Calculated properties

## Pb3C2Ge (P3m1)
PBE+SOC results
density of electronic states g(E) within roughly 0.2 eV on either side of the Fermi level: 0.223 states/eV per atom

## Mn₄SeTe₃ (P4mm)
rev-vdW-DF2 results
remark: not the ground state
density of electronic states g(E) within roughly 0.2 eV on either side of the Fermi level: 0.738 states/eV per atom
spin polarisation of the electronic states near the Fermi level: 50.00 %
largest local spin magnetic moment μ_spin: 1.623 μB

## Ga3NPAs (P3m1)
DFT (PBEsol) results
density of electronic states g(E) within roughly 0.2 eV on either side of the Fermi level: 0.090 states/eV per atom

## intermetallic IrPt₇ (Cmmm), -0.5% biaxial strain in the (001) plane
r2SCAN meta-GGA results
density of electronic states g(E) within roughly 0.2 eV on either side of the Fermi level: 1.558 states/eV per atom